Calculated properties

r²SCAN+D3(BJ) predicts that Sn on the Bi site (Sn_Bi) (next to 3 Se and 3 Te) in BiSbSeTe2 [No. 8] (on 1 of 6 sublattice sites) (remark: doubtful: the moment doesn't fit the electron count, so bands are partly filled on this k-mesh) has a net spin moment of the cell of 0.780 μB and a largest spin moment on one atom of 0.116 μB.
DFT (PBEsol) gives W on the Zr site (W_Zr) in zircon-type ZrSiO4 (on 1 of 8 sublattice sites) a net spin moment of the cell of 2 μB and a largest spin moment on one atom of 1.098 μB.